Computed values

With r2SCAN+DMFT at 600 K with a fixed double counting, we obtain for Co8Pt (space group I4/mmm) (double counting: fixed, bands: r2scan, kelvin: 600) (remark: with mostly assumed scattering) a paramagnet's electronic thermal conductivity at 600 K by DMFT of 56.1 W/(m K). Calculations on 9R-barium ruthenate (space group R-3m) (double counting: fixed, bands: r2scan, kelvin: 600) with r2SCAN+DMFT at 600 K with a fixed double counting (remark: with mostly assumed scattering) yield a paramagnet's electronic thermal conductivity at 600 K by DMFT of 3.3 W/(m K). With r2SCAN+DMFT at 600 K with a fixed double counting, we obtain for L21 ScCo2Sn (double counting: fixed, bands: r2scan, kelvin: 600) (remark: with mostly assumed scattering) a paramagnet's electronic thermal conductivity at 600 K by DMFT of 10.9 W/(m K). Calculations on TmCr6GaGe5 (space group Pm) (double counting: fixed, bands: r2scan, kelvin: 600) with r2SCAN+DMFT at 600 K with a fixed double counting (remark: with mostly assumed scattering) yield a paramagnet's electronic thermal conductivity at 600 K by DMFT of 13.1 W/(m K). With r2SCAN+DMFT at 600 K with a fixed double counting, we obtain for Fe3CoAs4 (space group Pm) (double counting: fixed, bands: r2scan, kelvin: 600) (remark: with mostly assumed scattering) a paramagnet's electronic thermal conductivity at 600 K by DMFT of 10.5 W/(m K). Calculations on Mn2NiAl2B2 (space group Cmmm) (u: 7.5, j: 0.82, double counting: fixed, bands: r2scan, kelvin: 600) with r2SCAN+DMFT at 600 K with U = 7.5 eV, J = 0.82 eV and a fixed double counting (remark: with mostly assumed scattering) yield a paramagnet's electronic thermal conductivity at 600 K by DMFT of 16.7 W/(m K). With r2SCAN+DMFT at 600 K with a fixed double counting, we obtain for Ni8Pd (space group I4/mmm) (double counting: fixed, bands: r2scan, kelvin: 600) (remark: with mostly assumed scattering) a paramagnet's electronic thermal conductivity at 600 K by DMFT of 74.1 W/(m K). With r2SCAN+DMFT at 600 K, we obtain for NiCoO2 (space group P2_1/m) (double counting: following, bands: r2scan, kelvin: 600) (remark: with mostly assumed scattering) a paramagnet's electronic thermal conductivity at 600 K by DMFT of 6.2 W/(m K). Calculations on TiVFe4Si2 (space group P4/mmm) (double counting: fixed, bands: r2scan, kelvin: 600) with r2SCAN+DMFT at 600 K with a fixed double counting (remark: with mostly assumed scattering) yield a paramagnet's electronic thermal conductivity at 600 K by DMFT of 6.7 W/(m K). Calculations on Bi4Ru3IrO14 (space group R-3m) (double counting: following, bands: r2scan, kelvin: 600) with r2SCAN+DMFT at 600 K (remark: with mostly assumed scattering) yield a paramagnet's electronic thermal conductivity at 600 K by DMFT of 9.5 W/(m K). With r2SCAN+DMFT at 600 K with a fixed double counting, we obtain for MnFe3Si4 (space group R3) (double counting: fixed, bands: r2scan, kelvin: 600) (remark: with mostly assumed scattering) a paramagnet's electronic thermal conductivity at 600 K by DMFT of 4.5 W/(m K). With r2SCAN+DMFT at 600 K with a fixed double counting, we obtain for CoNiAs4 (space group P2_1/c) (double counting: fixed, bands: r2scan, kelvin: 600) (remark: with mostly assumed scattering) a paramagnet's electronic thermal conductivity at 600 K by DMFT of 21.2 W/(m K).